Calculated properties

| formula | case | theory | remark | effective coordination number of europium | average bond length of Eu [angstrom] | effective coordination number of hafnium | average bond length of Hf [angstrom] | effective coordination number of oxygen | average bond length of O [angstrom] |
|---|---|---|---|---|---|---|---|---|---|
| Eu-doped tetragonal (P42/nmc) HfO$_2$ with Eu on 18.8% of cation sites and compensating vacancies on 4.69% of O sites | zero stress, one Hf$_{26}$Eu$_6$O$_{61}$ special quasirandom structure (SQS) | r2SCAN+rVV10 | the tetragonal cell is distorted, and is tetragonal only on average; nearer to cubic than to tetragonal | 7.4 | 2.367 | 6.7 | 2.135 | 3.4 | 2.160 |